Computed values

1. cyclo[C(C)CCHCHCHCH]* + * → cyclo[C(C)CCCHCHCH]* + H* over Ru(10-15): rev-vdW-DF2 (remark: this method missed its lab check) activation barrier relative to the adsorbed reactant 1.16 eV
2. the reaction CH3O* → HCHO* + H* on Mo(321): RPBE//rev-vdW-DF2 activation barrier relative to the adsorbed reactant 0.79 eV